Calculated properties

Formula & System & Theory & Remark & Result \\
\hline
reaction Ru(dmbd)(CO)3* → Ru(dmbd)(CO)2* + CO* on Ru(0001) precovered with 10.1 H per nm² & 1.59 nm² cell, dmbd: 2,3-dimethylbutadiene & harmonic transition-state theory on RPBE//rev-vdW-DF2 & the search may have missed a lower arrangement of the layer; may be too fast, as any rise to the separated fragments isn't counted & log10 of the forward rate constant in s⁻¹ at 200 °C 13.0; log10 of the forward rate constant in s⁻¹ at 300 °C 13.1; log10 of the forward rate constant in s⁻¹ at 400 °C 13.1; log10 of the unblocked reaction probability per gas-surface encounter at 300 °C (no blocking by the layer) -4.8 \\
H-transfer step from adsorbed (CH$_3$)$_3$CN to the Mo(321) surface, (CH$_3$)$_3$CN* → CH$_3$C(CH$_2$)(CH$_3$)N* + H* & - & harmonic transition-state theory on RPBE//rev-vdW-DF2 & - & log10 of the forward rate constant in s⁻¹ at 200 °C 0.5; log10 of the forward rate constant in s⁻¹ at 300 °C 2.5; log10 of the forward rate constant in s⁻¹ at 400 °C 3.9; lg(k$_{rev}$/s⁻¹) at 300 °C, site-normalised, unit coverages -0.3 \\